{"formula": "V_O near the a-Al2O3/β-Ga2O3(-201) interface", "case": "at a depth of 0.7 Å in amorphous Al2O3 from interface 2, with 2 Al and 2 Ga nearest neighbors", "xc": "HSE06", "remark": "one site in one model; a metastable level; this method missed its lab check", "(+1/0) defect level above E_V of β-Ga2O3 [eV]": 3.69, "transition level below conduction band of β-Ga2O3 (+1/0) [eV]": 0.50, "(+1/0) charge transition level above the VBM of amorphous Al2O3 [eV]": 2.98, "trap level (+1/0) below E_C of a-Al2O3 [eV]": 2.46}
{"formula": "bare TiN(100) surface", "case": "reaction [C5H7O2]* + Mo(MeCp)(CO)2(NO) → [C5H7O2]Mo(MeCp)(CO)(NO)* + CO (Mo(MeCp)(CO)2(NO) = dicarbonyl(methylcyclopentadienyl)(nitrosyl)molybdenum) at a full inhibitor layer of acetylacetone (enol) (bound by Hacac → C5H7O2* + ½ H2; 3.4 per nm²), A = 1.78 nm², P = 10 Pa", "xc": "transition-state theory on optB88-vdW//r²SCAN+rVV10", "remark": "not checked against measurements; from a constrained structure, not a true saddle; its electronic state is in doubt; with estimated vibrations", "base-10 logarithm of the unimolecular rate constant from the adsorbed state in s⁻¹ at 250 °C": -27.3}
{"formula": "wurtzite GaN alloyed with Zn and Mo at 6.25% and 2.08% of the cation sites, respectively", "case": "fully relaxed, one Ga44Zn3MoN48 SQS, lowest unconstrained polarization switching pathway found for 48 f.u.", "xc": "HSE06 on r²SCAN+rVV10 geometries", "calculated VBM–CBM gap (at the transition state) [eV]": 2.02}
{"formula": "the gas-phase dissociative ionization e⁻ + InMeF(dmp) → InF(dmp) + CH3⁺ + 2 e⁻", "case": "dmp: 3-dimethylaminopropyl", "xc": "B2GP-PLYP-D3(BJ)//ωB97X-D3(BJ)", "remark": "not checked against measurements", "thermodynamic energy threshold E_thr at 0 K [eV]": 12.48}
{"formula": "metal-insulator-metal stack (amorphous SiO2, TiN(001) electrodes, O excess of 1.7 atoms/nm²)", "case": "Ti atom (bonded to 5 N at 2.01 to 2.15 Å; 3.0 Å from the defect's centre; in the electrode's outer plane) at C on O's site (2.7 Å into the amorphous SiO2 from the electrode's outer plane) in a stack", "xc": "PBEsol ΔSCF on r²SCAN geometries", "remark": "atoms' shifts narrowly missed their lab check; one small model of the interface; atoms move off their sites", "Ti 2p CLS vs. the same atom with the defect absent [eV]": 0.06, "initial-state contribution to the Ti 2p core-level shift relative to the same atom without the defect [eV]": 0.09, "Ti 2p ΔBE, final-state part (with defect minus without, same atom) [eV]": -0.03}
{"formula": "gas-phase dissociative ionization e⁻ + AlH2(tBu) → AlH2 + tBu⁺ + 2 e⁻", "xc": "PBE0-D3(BJ)//ωB97X-D3(BJ)", "remark": "not checked against measurements", "thermodynamic energy threshold E_thr at 0 K [eV]": 9.43}
{"formula": "cubic scandium oxide", "case": "point defect Va_Sc, charge q = -3, host site Sc (CN 6, d(Sc–O) = 2.12 Å)", "xc": "r²SCAN", "remark": "such values missed their lab check", "initial-state O 1s core-level binding-energy shift relative to the perfect crystal, averaged over 6 atoms 2.4 Å from the defect center [eV]": -1.32}
{"formula": "N on O's site in amorphous InGaZnO4 of low density (4.75 g/cm³)", "case": "at an O site originally bonded to Ga at 1.83 Å, In at 2.10 Å, In at 2.21 Å", "xc": "HSE06", "remark": "a learned potential made the glass; not checked against measurements, and a related check on crystals missed; one site in one model", "V_O filling energy per ½N2 (charge 0 vacant, -1 occupied, ε_F at the CBM, negative if energy is released) [eV]": 0.95, "V_O filling energy per ½N2 (charge +2 vacant, -1 occupied, ε_F at the CBM, negative if energy is released) [eV]": -0.60}